At the HSE06 on r2SCAN geometries level, an O atom (bonded to 2 In and 1 Zn; 3.26 Å from the defect) at an O vacancy (charge 0; the missing O was bonded to 3 In; nearest metals In at 1.9 Å, In at 2.1 Å, In at 2.4 Å, Ga at 3.3 Å and Ga at 3.6 Å) in a-InGaZnO4 at a low density of 4.75 g/cm³ (remark: such values missed their lab check; a learned potential made the glass) shows a quadrupole coupling C_Q of ¹⁷O of 5.99 MHz.